First-principles data

compound	symmetry	system	method	remark	result
Ni2Li2TeO6	C2/m	-	PBEsol+SOC	not the ground state	total magnetic moment per atom 0.36 μB per atom
antifluorite dimagnesium germanide	Fm-3m	(111) in-plane biaxial strain of +1%	r²SCAN	-	strain energy per atom 1.655 meV atom⁻¹; mean in-plane stress σ∥ (positive = tensile) 1.304 GPa
Al4Co5	I4/mmm	(001) in-plane biaxial strain of -1.5%	DFT-LDA	-	calculated VBM–CBM gap 0.00 eV
PbCdS2	P3m1	-	r²SCAN	-	formation energy -0.59 eV per atom
Ru4MoNb5	P4/mmm	-	SevenNet-l3i5 (machine-learned potential)	-	elastic modulus C44 48.08 GPa; ν (Hill average) 0.453
NiPtAl2	P4/mmm	on the lattice of RhPtAl2	vdW-DF	-	total magnetic moment per atom 0.00 μB per atom
Zr2Y2Se7	C2/m	-	HSE	-	average first-shell bond length around the Se site 2.751 angstrom
ordered Cd0.8Zn0.2S	R3m	(0001) in-plane biaxial strain of +2.4%	r²SCAN	-	average electron effective mass 0.16 m₀
ordered RhPdSb0.5As0.5	P4mm	-	r²SCAN	-	formation energy -0.47 eV per atom
In4HgPd	P4/mmm	-	PET-OMat-S (machine-learned potential)	-	bulk modulus B0 43 GPa
PtNiZr4Ge2Si2	Cm	-	r²SCAN	-	average volume per atom 17.0 A^3/atom
GaAlPAs	Pmm2	+2.25% biaxial strain in the (100) plane	GGA-PBEsol	without LO-TO splitting	highest optical phonon frequency at Γ 394 cm-1